1. W (110), bare, reaction HfCp(NMe2)3 → C11H22HfN3* + H* (by C-H scission; HfCp(NMe2)3 = (cyclopentadienyl)tris(dimethylamido)hafnium) at a full inhibitor layer of methanesulfonic acid (bound by MeSO3H → CH3SO3* + ½ H2; 6.1 per nm²), surface cell area 1.48 nm²: r²SCAN+rVV10 (remark: not checked against measurements; an inhibitor lifts off the surface, over an unknown barrier; an unconfirmed saddle; includes a rearrangement of the surface; the inhibitors move aside, over an unknown barrier) transition-state level, with the zero of energy at the separated reactants 0.71 eV, activation energy E_a referenced to the adsorbed state 1.55 eV, transition-state destabilization by the inhibitor (positive if raised), inhibited minus uninhibited surface at their respective best sites 3.92 eV
2. bare TiSi2 (C54) (001), reaction Hf(NMe2)4 → C8H23HfN4* + H* (by C-H scission; Hf(NMe2)4 = tetrakis(dimethylamido)hafnium) at a full inhibitor layer of butylphosphonic acid (bound by BuPO3H2 → PC4H10O3* + H*; 3.8 per nm²), less one molecule per cell,, surface cell area 1.57 nm²: optB88-vdW//r²SCAN+rVV10 (remark: not checked against measurements; the slab has a lower form) transition-state level, with the zero of energy at the separated reactants -0.03 eV, activation energy E_a referenced to the adsorbed state 1.23 eV, transition-state destabilization by the inhibitor (positive if raised), inhibited minus uninhibited surface at their respective best sites 2.28 eV, reaction energy to the adsorbed products, relative to the separated reactants -0.55 eV
3. bare Ru(0001), reaction Ru(dmbd)(CO)3 → C9H9O3Ru* + H* (by C-H scission; Ru(dmbd)(CO)3 = tricarbonyl(2,3-dimethylbutadiene)ruthenium) at a full inhibitor layer of ethanol (bound by EtOH → C2H5O* + ½ H2; 5.7 per nm²), less one molecule per cell,, 1.57 nm² cell: optB88-vdW//r²SCAN+rVV10 (remark: not checked against measurements; an unconfirmed saddle; the inhibitors move aside, over an unknown barrier) transition-state level, with the zero of energy at the separated reactants 0.97 eV, activation energy E_a referenced to the adsorbed state 1.51 eV, transition-state destabilization by the inhibitor (positive if raised), inhibited minus uninhibited surface at their respective best sites 3.84 eV
4. amorphous Al2O3 with 7.2 OH per nm², reaction O-H* + HfCl4 → O-HfCl3* + HCl at a full inhibitor layer of (dimethylamino)trimethylsilane (bound by SiMe3(NMe2) + H* → SiC3H9* + C2H7N; 2.7 per nm²), less one molecule per cell,, 1.11 nm² cell: rev-vdW-DF2//r²SCAN+rVV10 (remark: not checked against measurements; one patch of a glass that a learned potential made; the slab has a lower form) transition-state level, with the zero of energy at the separated reactants -0.67 eV, activation energy E_a referenced to the adsorbed state 0.91 eV, transition-state destabilization by the inhibitor (positive if raised), inhibited minus uninhibited surface at their respective best sites 0.65 eV, reaction energy to the adsorbed products, relative to the separated reactants -0.66 eV, reaction energy from the separated reactants to the separated products -0.75 eV
5. hydrogenated amorphous silicon carbide (SiC:H) with 42% H (modelled as Si40C44H60), reaction Si-C + HF → Si-F + H-C of one molecule with one Si-C bond, at one 1.89 Å bond picked as typical, with the attacked Si bonded to 4 C, and the leaving C to 2 H and 2 Si at angles of 105°, 107° and 115° to the bond: PBE0-D3(BJ) on r²SCAN+rVV10 geometries (remark: barely checked against measurements; the glass is a bond-switching model; probably about 0.2 eV too low, to judge by coupled cluster on molecules; the highest of 2 saddles; a higher saddle may lie on the way) transition-state energy relative to the gas-phase molecule and pristine glass 2.14 eV, E_act with respect to the molecule's most favorable state next to the bond 2.37 eV
6. amorphous SiO2 with a methylated surface, used as a model of SiOCH, having 2.8 Si-CH3 and 1.4 OH per square nanometer, reaction O-H* + Ta(NMe2)5 → O-Ta(NMe2)4* + HNMe2 (Ta(NMe2)5 = pentakis(dimethylamido)tantalum) at a full inhibitor layer of bis(dimethylamino)dimethylsilane (bound by SiMe2(NMe2)2 + H* → SiC4H12N* + C2H7N; 0.7 per nm²), surface cell area 1.45 nm²: HSE06-D3(BJ)//r²SCAN+rVV10 (remark: not checked against measurements; from a constrained structure, not a true saddle; one patch of a glass that a learned potential made; the slab may have a lower form) transition-state level, with the zero of energy at the separated reactants 0.34 eV, activation energy E_a referenced to the adsorbed state 1.18 eV, transition-state destabilization by the inhibitor (positive if raised), inhibited minus uninhibited surface at their respective best sites 1.31 eV
7. amorphous Si3N4 with 4.3 NH2 and 4.3 NH per 100 Å² of surface, reaction N-H* + Hf(NEtMe)4 → N-Hf(NEtMe)3* + HNEtMe (Hf(NEtMe)4 = tetrakis(ethylmethylamido)hafnium) at a full inhibitor layer of acetylacetone (enol) (bound by Hacac + NH2* → C5H7O2* + NH3; 3.4 per nm²), surface cell area 1.16 nm²: rev-vdW-DF2//r²SCAN+rVV10 (remark: not checked against measurements; from a constrained structure, not a true saddle; its edge-sharing tetrahedra may be unusually reactive; one patch of a glass that a learned potential made; the slab has a lower form) transition-state level, with the zero of energy at the separated reactants 7.11 eV, activation energy E_a referenced to the adsorbed state 7.83 eV, transition-state destabilization by the inhibitor (positive if raised), inhibited minus uninhibited surface at their respective best sites 7.70 eV
8. Cu (111), bare, reaction Hf(NEtMe)4 → C12H31HfN4* + H* (by C-H scission; Hf(NEtMe)4 = tetrakis(ethylmethylamido)hafnium) at a full inhibitor layer of butanethiol (bound by BuSH → C4H9S* + ½ H2; 6.1 per nm²), less one molecule per cell,, surface cell area 1.48 nm²: rev-vdW-DF2//r²SCAN+rVV10 (remark: not checked against measurements; an unconfirmed saddle) transition-state level, with the zero of energy at the separated reactants 1.85 eV, activation energy E_a referenced to the adsorbed state 2.43 eV, transition-state destabilization by the inhibitor (positive if raised), inhibited minus uninhibited surface at their respective best sites 2.61 eV
9. amorphous TiO2 with 4.1 OH/nm², reaction O-H* + MoCl5 → O-MoCl4* + HCl at a full inhibitor layer of acetic acid (bound by AcOH + OH* → C2H3O2* + H2O; 4.1 per nm²), less one molecule per cell,, surface cell area 1.46 nm²: rev-vdW-DF2//r²SCAN+rVV10 (remark: not checked against measurements; from a constrained structure, not a true saddle; one patch of a glass that a learned potential made) transition-state level, with the zero of energy at the separated reactants -0.86 eV, activation energy E_a referenced to the adsorbed state 0.17 eV, transition-state destabilization by the inhibitor (positive if raised), inhibited minus uninhibited surface at their respective best sites -0.15 eV
10. bare TiN(100) surface, reaction Ru(EtCp)(dmpd) → Ru(dmpd)* + EtCp* (Ru(EtCp)(dmpd) = (2,4-dimethylpentadienyl)(ethylcyclopentadienyl)ruthenium) at a full inhibitor layer of acetic acid (bound by AcOH → C2H3O2* + ½ H2; 5.6 per nm²), surface cell area 1.78 nm²: r²SCAN+rVV10 (remark: not checked against measurements; a surface atom is drawn up, over an unknown barrier; from a constrained structure, not a true saddle; its electronic state is in doubt) transition-state level, with the zero of energy at the separated reactants 6.15 eV, activation energy E_a referenced to the adsorbed state 6.78 eV, transition-state destabilization by the inhibitor (positive if raised), inhibited minus uninhibited surface at their respective best sites 5.88 eV
11. AlN(0001) with a mixed 3:1 NH2:NH3 termination, one group on every top Al atom, reaction N-H* + butanal → N-(butanal·H)*, surface cell area 1.00 nm²: optB88-vdW//r²SCAN+rVV10 (remark: r2SCAN+rVV10 missed its lab check on barriers; the polar slab has an unscreened field) transition-state level, with the zero of energy at the separated reactants 0.15 eV
12. amorphous HfO2 with 6.7 OH/nm², reaction Ru(tmm)(CO)3 → Ru(tmm)(CO)2* + CO (Ru(tmm)(CO)3 = tricarbonyl(trimethylenemethane)ruthenium) at a full inhibitor layer of trimethoxy(propyl)silane (bound by Si(nPr)(OMe)3 + H* → SiC5H13O2* + CH4O; 2.5 per nm²), less one molecule per cell,, surface cell area 1.19 nm²: HSE06-D3(BJ)//r²SCAN+rVV10 (remark: not checked against measurements; one patch of a glass that a learned potential made) transition-state level, with the zero of energy at the separated reactants 1.28 eV, activation energy E_a referenced to the adsorbed state 2.04 eV, transition-state destabilization by the inhibitor (positive if raised), inhibited minus uninhibited surface at their respective best sites 0.57 eV, reaction energy to the adsorbed products, relative to the separated reactants 1.01 eV, reaction energy from the separated reactants to the separated products 1.14 eV